Calculated properties

crystal & space group & theory & result \\
\hline
PmP2O6Br & P21/c & r2SCAN+rVV10 & density ρ 3.94 g/cc; formation energy with respect to competing phases 31 meV/atom \\
monoclinic B$_{5}$C$_{2}$ & Cc, monoclinic & r2SCAN meta-GGA & density ρ 2.58 g/cc; formation energy with respect to competing phases 76 meV/atom; cohesive energy E$_{c}$ 6.63 eV per atom \\
orthorhombic Nb$_{4}$O$_{5}$ (niobium oxide) & Cmmm, orthorhombic & r2SCAN meta-GGA & density ρ 6.76 g/cc; formation energy with respect to competing phases 32 meV/atom; cohesive energy E$_{c}$ 6.83 eV per atom; N(E$_{F}$) 0.24 per eV per atom \\
La2Co2S5 & Pnma & r2SCAN+rVV10 & density ρ 5.22 g/cc; formation energy with respect to competing phases 62 meV/atom; cohesive energy E$_{c}$ 5.33 eV per atom \\